Crystal & Symmetry & System & Method & Remark & Result \\
\hline
Pd14SnTi & P4/mmm & - & PBEsol & - & density of states within about 0.4 eV of the Fermi level 1.016 states/eV per atom \\
AsInS & P2_1/m & point defect Si_In, 1-in-8 replacement & vdW-DF-cx & doubtful: it includes the strain energy of another functional's geometry & substitution energy 1.0 eV \\
BaGa2Ni & Cmcm & (001) surface, 3.5 Å thick & r2SCAN & - & mean distance to the nearest neighbour 2.605 Å; distance between the film's outermost nuclei 2.390 Å; shortest distance between two atoms 2.391 Å \\
CaSc4Ga5 & P4/mmm & (110) surface, 7.1 Å film & PET-OMAD-S (machine-learned potential) & - & surface energy 1.1 J/m2 \\
Ga4PtRu3 & R-3m & (10-10) surface, 3.7 Å thick & HSE06 & doubtful: it includes the strain energy of another functional's geometry & surface energy 2.1 J/m2 \\
HgPbSSe & P3m1 & point defect Ag_Pb, 1-in-9 replacement & MS-B86bl & - & theoretical widest gap near the Fermi level 0.928 eV; theoretical gap between filled and empty levels 0.000 eV \\
RhScSi3 & Cmmm & (100) surface, 5.9 Å thick & PBEsol & - & surface energy 1.7 J/m2 \\
Al26P27Te & F-43m & - & PBEsol & doubtful & largest spin moment on one atom 0.033 μB \\
pyrite-type GeN2 & Pa-3 & (110) surface, 8.3 Å film & LDA & - & work function 5.3 eV \\
PdZrWSe6 & - & Sb substituting for Se (site 4 of 6) in a sheet, 1 in 18 & r2SCAN & - & substitution energy 0.6 eV \\
F6LiRb2V & Fm-3m & point defect Ti_V, 1-in-4 replacement & MS-PBEl & - & spin polarisation near the Fermi level 91.36 %; net spin moment of the cell 7 μB; largest spin moment on one atom 2.078 μB \\
Cu6FePd5 & Immm & (001) surface, 17.2 Å thick & r2SCAN & - & density of states within about 0.2 eV of the Fermi level 0.528 states/eV per atom; spin polarisation near the Fermi level -37.13 %; largest spin moment on one atom 3.396 μB \\